Calculated properties

| crystal | system | theory | remark | result |
|---|---|---|---|---|
| an isolated pair of neutral In and Pb atoms | lowest electronic state found | scalar-relativistic r2SCAN | - | HOMO energy at 2.6 Å -4.59 eV |
| gaseous SiF2(OH) | name: difluoro(hydroxo)silicon | ωB97M-V without VV10//ωB97X-D3(BJ) | - | total dipole moment 2.39 D |
| the gas-phase reaction WCl5 + Si(CH3)(OSiH3)3 → W(CH3)Cl4 + SiCl(OSiH3)3 | second reactant: a molecular model of a methyl; surface modeled: a low-k organosilicate | ωB97X-D3(BJ) | - | distance between the newly bonded W and C atoms in the first product 2.07 Å; Mayer bond order of the new W-C bond in the first product 1.13; first product's Hirshfeld charge on tungsten 0.53 e; newly formed Si–Cl bond distance in product 2 2.06 Å; Si-Cl Mayer BO (bond formed, product 2) 1.12; q(Si) (Hirshfeld, reaction site, second product) 0.57 e |
| reaction Ru(cod)(CO)3* + O* → Ru(cyclo[CCH2CH2CHCHCH2CH2CH])(CO)3* + OH* on Ru(0001) | cod: 1,5-cyclooctadiene | r2SCAN+rVV10//rev-vdW-DF2 | this method puts whole depositions too far uphill; a ligand is bound by another atom than usual | reaction energy relative to isolated adsorbed species, without coadsorbate interactions 0.36 eV |
| a-InGaZnO4 at a low density of 5.24 g/cm³ | O atom (bonded to 1 In and 2 Ga; 2.78 Å from the defect) at an O vacancy holding two H (charge +2; as one H on metal and a hydroxyl; the missing O was bonded to 2 Ga and 1 Zn; nearest metals Ga at 1.8 Å, Zn at 2.0 Å, Ga at 2.7 Å, Zn at 3.1 Å and Zn at 3.6 Å) | r2SCAN | such values missed their lab check; a learned potential made the glass | ¹⁷O quadrupole coupling constant (C_Q) 5.05 MHz; electric field gradient asymmetry parameter 0.39 |
| amorphous Si46N32C26H28 (SiCN:H, [H] = 21 at.%) | one H2O molecule, energetically preferred site in one glass model, centered 2.06 Å from the nearest atom of the unperturbed network, closest approach H–N at 1.80 Å, guest at rest | r2SCAN+rVV10 | the glass is a bond-switching model; for the intact gas, which may also react with the glass | net molecular charge (Bader) -0.04 e; r_max (longest bond in the molecule) 1.000 Å; max. glass-atom displacement 0.27 Å; glass deformation energy E_def 0.05 eV |
| gaseous SiMe3(OCH2CF3) | name: trimethyl(2,2,2-trifluoroethoxy)silane | ωB97X-D3(BJ) | - | Si–C distance (center to ligand) 1.862 Å; distance between Si and O 1.673 Å; smallest C–Si–C bond angle 110 degrees; maximum C-Si-C angle 111 degrees; minimum C-Si-O angle 105 degrees; largest ∠C–Si–O 110 degrees |
| low quartz (SiO2) | substitutional arsenic on the silicon site, total magnetic moment 0 μB for q = +1 and 1 μB for q = 0 | HSE06 | one charge is never the lowest (negative U) | ΔQ (+1/0) 5.18 amu^½ Å; ΔR_max between charge states +1 and 0 0.56 Å |
| gaseous 1-C4H8⁺ | doublet, cation of: 1-butene | ωB97X-D3(BJ) | - | zero-point energy correction 2.879 eV |
| H2S/a-HfO2, clean amorphous surface | undissociated, 0.84 molecules/nm² | rev-vdW-DF2//r2SCAN+rVV10 | not checked against measurements; one small patch, and a learned potential made the glass; at best metastable, as a reacted form is lower in r2SCAN+rVV10 | E_ads (negative for stable adsorption) -0.99 eV |
| amorphous In-Ga-Zn oxide (In:Ga:Zn = 2:1:1) | In atom (bonded to 5 O at 2.04 to 2.42 Å), defect-free, quenched sample 6 | r2SCAN | such values missed their lab check, which had only other elements; a learned potential made the glass | ¹¹⁵In nuclear quadrupole coupling constant (C_Q) 243 MHz; electric field gradient asymmetry parameter 0.60 |
| amorphous Ga-Zn-O with Ga:Zn = 1:1 | O atom (bonded to 2 Ga and 1 Zn at 1.81 to 1.94 Å), undefected host, quenched structure no. 2 | HSE06 on r2SCAN geometries | such values missed their lab check; a learned potential made the glass | ¹⁷O quadrupole coupling constant (C_Q) 5.89 MHz |
| gaseous MoCpH2 | name: (cyclopentadienyl)dihydridomolybdenum | ωB97M-V without VV10//ωB97X-D3(BJ) | - | total dipole moment 3.85 D |
| wurtzite AlN containing 2.08 at.% boron relative to total cations | no applied stress, one quasirandom Al47BN48 supercell, lowest-energy route found for polarity inversion of 48 f.u., path unconstrained | r2SCAN | not checked against measurements | transition-state energy for polarization switching, relative to the initial polar state 85.7 meV per formula unit |
| amorphous In-Ga-O with In:Ga = 2:1 | Ga atom (bonded to 4 O at 1.81 to 1.86 Å), undefected host, quenched structure no. 2 | HSE06 on r2SCAN geometries | such values missed their lab check; a learned potential made the glass | ⁷¹Ga quadrupolar coupling constant C_Q 13.2 MHz |
| isolated Ir adatom at the B-type step (triangular microfacet) on Cu(111) | - | transition-state theory on r2SCAN+rVV10 | this method missed its lab check on barriers; the adatom is metastable, as it's lower once it enters or rearranges the surface | step-edge diffusion hop rate per path along the lower side of the step at 25 °C 1700 s⁻¹; step-edge diffusion hop rate per path along the lower side of the step at 100 °C 110000 s⁻¹; step-edge diffusion hop rate per path along the lower side of the step at 250 °C 1.3e+07 s⁻¹; step-edge diffusion hop rate per path along the lower side of the step at 400 °C 1.9e+08 s⁻¹ |
| In-doped rocksalt AlN with 25% of the cation sites substituted | 0 GPa, Al36In12N48 quasirandom supercell, single configuration | HSE06 on r2SCAN+rVV10 geometries | not checked against measurements | valence-band-edge shift from the wurtzite phase, referenced to the anions 0.48 eV; conduction band minimum relative to that of the wurtzite phase, anion-aligned 1.26 eV |
| paired Sc_Al and O_N substituents at the 180° DW on (21-30) in wz-AlN | IDB* inversion domain boundary, kinks every 2½ unit cells, wall step by motion of these kinks, defect charge +1, positions (0.333, 0.667, 0) and (0.667, 0.333, 0) in units of the nonpolar parent's lattice vectors, 1 defect per 82 Å² of wall | PBEsol on r2SCAN+rVV10 geometries | not checked against measurements | domain-wall motion barrier without the defect, for the same wall area 0.940 eV |
| β-Si3N4(0001) surface with 6.0 OH/nm² and 6.0 NH/nm² | ordered monolayer of the silanetriol C6H8O3Si (O-H* + R-Si(OH)3 → O-Si(OH)2R* + H2O, R = phenyl) | rev-vdW-DF2 | this kind of calculation missed its lab check; the silanes aren't cross-linked | surface coverage giving the lowest energy per molecule, out of 2 and 4 2.00 molecules/nm² |
| gas-phase reaction ZrI4 → ZrI3 + I | - | a collision-limit estimate on ωB97M(2)//PBE0-D3(BJ) | not checked against measurements | log10 of the upper limit to the high-pressure-limit rate constant (s⁻¹) at 200 °C -19.0; log10 of the upper limit to the high-pressure-limit rate constant (s⁻¹) at 300 °C -12.6; log10 of the upper limit to the high-pressure-limit rate constant (s⁻¹) at 400 °C -8.1 |
| Ta_Mo point defect in 1L Janus MoSSe (2H), free-standing | - | dielectric-dependent range-separated hybrid r2SCAN | - | most stable charge state for E_F at midgap -1 e; maximum stable charge state 1 e; smallest stable q (signed) -1 e |
| dimerized Si(100) (2×1) with a monolayer of H, one on each dimer atom | C atom (in C7H10Ru; bonded to H, 2 C and Ru; one of 4 alike) of the adsorbed product of the step Si-H* + Ru(EtCp)(dmpd) → Si-Ru(EtCp)* + Hdmpd (dmpd = 2,4-dimethylpentadienyl), coverage = 0.85/nm2 | PBEsol ΔSCF on r2SCAN+rVV10 geometries | not checked against measurements; the product may have lower forms | core-level C 1s binding-energy shift (relative to C bonded to H, 2 C and Ru in gaseous Ru(EtCp)(dmpd), 1.42, 1.43 and 2.20 Å from its heavy neighbours) -0.24 eV |
| pristine β-Ga2O3(010) | reaction Ga* + WCl6(g) → [1 W in Ga's place, with 3 Cl adsorbed]* + GaCl3(g) at a top Ga atom (originally bonded to 3 O), 1.37 nm² slab cell | HSE06-D3(BJ)//r2SCAN+rVV10 | not checked against measurements; the surface is metastable, as it has a lower form | reaction energy for the conversion step -6.60 eV |
| vapor-phase conversion of B(CH3)3 and AlCl3 into BCl(CH3)2 and Al(CH3)Cl2 by exchange of ligands | - | ωB97M-V//ωB97X-D3(BJ) | not checked against measurements | enthalpy of reaction at 298 K 40.1 kJ/mol; Gibbs free energy change for the reaction at 100 °C and 1 bar 30.6 kJ/mol; Gibbs free energy change for the reaction at 200 °C and 1 bar 28.0 kJ/mol; Gibbs free energy change for the reaction at 300 °C and 1 bar 25.3 kJ/mol; Gibbs free energy change for the reaction at 400 °C and 1 bar 22.5 kJ/mol |